Calculations on rock-salt ZnO (Fm-3m) with rigid-ion Morse (force field) (remark: doubtful: it includes the strain energy of another functional's geometry) yield a ΔE relative to the WZ phase of -24.32 meV atom⁻¹. Calculations on zinc blende NbN with GGA-PBEsol (remark: doubtful: it includes the strain energy of another functional's geometry) yield a ΔE relative to the WZ phase of 45.96 meV atom⁻¹. Calculations on zinc-blende GaN (F-43m) with GGA-PBEsol yield a ΔE relative to the WZ phase of 5.85 meV atom⁻¹. With GGA-PBE, we obtain for hexagonal magnesium telluride (MgTe) (No. 181) (remark: doubtful: it includes the strain energy of another functional's geometry) a ΔE relative to the WZ phase of 97.28 meV atom⁻¹.